Simulation summary

At the PBEsol ΔSCF on r2SCAN geometries level, a substitutional Zn impurity adjacent to a substitutional Bi impurity in diamond cubic Si (charge -1, atom: Bi with 3 Si at 2.62 Å and 1 Zn at 2.65 Å, part of the defect) (remark: such values missed their lab check, which had only other elements; one k-point can split like atoms by about 0.3 eV; the frozen core may make Bi's shifts too large) shows a Bi 4f core-level shift with respect to Bi_Si in the +1 charge state of -1.00 eV.